When HfTa$_5$ [Cmmm, No. 65] is calculated with r2SCAN, the unscreened Drude plasma frequency ħω_p is 6.38 eV, the minimum unscreened plasma energy over polarizations is 5.54 eV, the lowest-energy plasmon is 20.54 eV, the LSPR quality factor −ε′/ε″ (λ = 633 nm) is 1.0, the percentage of solar radiation absorbed by an opaque slab is 32 % and the luminous transmittance of a 10 nm thick film is 48 %.
We ran r2SCAN+rVV10 on SrLa5Se6 [C2/m] and found that its unscreened Drude plasma frequency ħω_p is 4.04 eV, its minimum unscreened plasma energy over polarizations is 3.83 eV, its lowest-energy plasmon is 11.37 eV, its percentage of solar radiation absorbed by an opaque slab is 48 %, its luminous transmittance of a 10 nm thick film is 70 % and its spectral extent of optical hyperbolicity is 0.00 eV.
When ScGeSi [Cmcm, No. 63] is calculated with r2SCAN, the unscreened Drude plasma frequency ħω_p is 5.63 eV, the minimum unscreened plasma energy over polarizations is 4.39 eV, the lowest-energy plasmon is 16.77 eV, the LSPR quality factor −ε′/ε″ (λ = 633 nm) is 0.18, the percentage of solar radiation absorbed by an opaque slab is 37 % and the luminous transmittance of a 10 nm thick film is 24 %.
When Pd6In2As [P-62m] is calculated with r2SCAN, the unscreened Drude plasma frequency ħω_p is 4.72 eV, the minimum unscreened plasma energy over polarizations is 4.39 eV, the LSPR quality factor −ε′/ε″ (λ = 633 nm) is 0.16, the percentage of solar radiation absorbed by an opaque slab is 41 %, the luminous transmittance of a 10 nm thick film is 23 % and the spectral extent of optical hyperbolicity is 0.00 eV.
We ran r2SCAN+rVV10 on Tb$_4$SiBr$_6$ [Pbam, No. 55] and found that its unscreened Drude plasma frequency ħω_p is 1.89 eV, its minimum unscreened plasma energy over polarizations is 0.40 eV, its lowest-energy plasmon is 1.43 eV, its onset of interband transitions is 2.07 eV, its width of the transparency window above the plasmon is 0.64 eV and its percentage of solar radiation absorbed by an opaque slab is 72 %.
When TaRhIrPd [Pmmm] is calculated with r2SCAN, the unscreened Drude plasma frequency ħω_p is 4.67 eV, the minimum unscreened plasma energy over polarizations is 4.39 eV, the lowest-energy plasmon is 9.56 eV, the percentage of solar radiation absorbed by an opaque slab is 41 %, the luminous transmittance of a 10 nm thick film is 9 % and the spectral extent of optical hyperbolicity is 0.00 eV.
When Ba3PtAg [Cmmm] is calculated with r2SCAN, the unscreened Drude plasma frequency ħω_p is 1.65 eV, the minimum unscreened plasma energy over polarizations is 1.52 eV, the lowest-energy plasmon is 2.75 eV, the width of the transparency window above the plasmon is 0.00 eV, the LSPR quality factor −ε′/ε″ (λ = 633 nm) is 0.52 and the percentage of solar radiation absorbed by an opaque slab is 50 %.
When Y$_3$MgAg$_4$ [P4/mmm, No. 123] is calculated with r2SCAN, the unscreened Drude plasma frequency ħω_p is 4.61 eV, the lowest-energy plasmon is 11.32 eV, the LSPR quality factor −ε′/ε″ (λ = 633 nm) is 0.68, the percentage of solar radiation absorbed by an opaque slab is 36 %, the luminous transmittance of a 10 nm thick film is 49 % and the spectral extent of optical hyperbolicity is 0.00 eV.